Computed values

At the r2SCAN+rVV10 level, the reaction O-H* + MoCl5 → O-MoCl4* + HCl at a full inhibitor layer of isopropanol (bound by iPrOH + OH* → C3H7O* + H2O; 3.6 per nm²), less one molecule per cell, on amorphous Al2O3 with 7.2 OH per nm² (1.11 nm² cell) (remark: one patch of a glass that a learned potential made; the slab has a lower form) shows a H–Cl distance of the forming or breaking bond in the activated complex of 1.47 Å, a Mo–O distance of the forming or breaking bond in the activated complex of 1.93 Å, an O–H distance of the forming or breaking bond in the activated complex of 1.31 Å and a Mo–Cl distance of the forming or breaking bond in the activated complex of 2.73 Å. At the r2SCAN+rVV10 level, the reaction O-H* + MoCl5 → O-MoCl4* + HCl at a full inhibitor layer of acetic acid (bound by AcOH + OH* → C2H3O2* + H2O; 3.4 per nm²), less one molecule per cell, on amorphous SiO2 surface with an OH density of 4.1 nm⁻² (1.45 nm² cell) (remark: one patch of a glass that a learned potential made; the slab has a lower form) shows a H–Cl distance of the forming or breaking bond in the activated complex of 1.45 Å, a Mo–O distance of the forming or breaking bond in the activated complex of 2.04 Å, an O–H distance of the forming or breaking bond in the activated complex of 1.38 Å and a Mo–Cl distance of the forming or breaking bond in the activated complex of 2.74 Å. According to r2SCAN+rVV10, the reaction O-H* + MoCl5 → O-MoCl4* + HCl at a full inhibitor layer of acetylacetone (enol) (bound by Hacac + OH* → C5H7O2* + H2O; 3.1 per nm²) on amorphous Ta2O5 surface with an OH density of 4.7 nm⁻² (1.27 nm² cell) (remark: one patch of a glass that a learned potential made; the slab has a lower form) has a H–Cl distance of the forming or breaking bond in the activated complex of 1.47 Å, a Mo–O distance of the forming or breaking bond in the activated complex of 1.90 Å, an O–H distance of the forming or breaking bond in the activated complex of 1.32 Å and a Mo–Cl distance of the forming or breaking bond in the activated complex of 2.61 Å. At the r2SCAN+rVV10 level, the reaction O-H* + TiCl4 → O-TiCl3* + HCl at a full inhibitor layer of acetic acid (bound by AcOH + OH* → C2H3O2* + H2O; 4.1 per nm²), less one molecule per cell, on amorphous TiO2 surface with an OH density of 4.1 nm⁻² (1.46 nm² cell) (remark: one patch of a glass that a learned potential made) shows a H–Cl distance of the forming or breaking bond in the activated complex of 1.61 Å, a Ti–O distance of the forming or breaking bond in the activated complex of 1.86 Å, an O–H distance of the forming or breaking bond in the activated complex of 1.14 Å and a Ti–Cl distance of the forming or breaking bond in the activated complex of 2.98 Å. At the r2SCAN+rVV10 level, the reaction O-H* + MoO2Cl2 → O-MoO2Cl* + HCl at a full inhibitor layer of butanethiol (bound by BuSH + OH* → C4H9S* + H2O; 3.3 per nm²) on amorphous HfO2 surface with an OH density of 6.7 nm⁻² (1.19 nm² cell) (remark: one patch of a glass that a learned potential made) shows a H–Cl distance of the forming or breaking bond in the activated complex of 1.42 Å, a Mo–O distance of the forming or breaking bond in the activated complex of 2.15 Å, an O–H distance of the forming or breaking bond in the activated complex of 1.44 Å and a Mo–Cl distance of the forming or breaking bond in the activated complex of 2.86 Å.